First-principles data

compound & space group & case & functional & calculated E$_{g}$ (direct) [eV] & experiment \\
\hline
Si (silicon) & C2/m & (0 1 0) slab, 7.7-Å-thick slab passivated with hydrogen & r²SCAN+rVV10 & 2.455 & bulk Si (diamond, Fd-3m): smallest direct gap = 3.35 eV (0 K, at zone centre) \\
PdSrTe & I4$_{1}$md & (1 1 0) slab, 4.7-Å-thick slab & HSE06 & 1.130 & - \\